GGA-PBEsol predicts that monoclinic MgRh6Cu (C2/m) has an average distance from the Cu site to its 12 nearest neighbors of 2.662 Å.
r²SCAN gives CoPt3Cu4 (C2/m) an average distance from the Cu site to its 12 nearest neighbors of 2.651 Å.